{"compound": "PtIrCaSi2 (100)", "space_group": "P4/nmm", "system": "8.2 Å thick", "method": "HSE06 hybrid DFT", "electron work function [eV]": 4.17}
{"compound": "SnZrMg (001)", "space_group": "P4/nmm", "system": "7.8 Å thick", "method": "DFT-LDA", "electron work function [eV]": 4.66}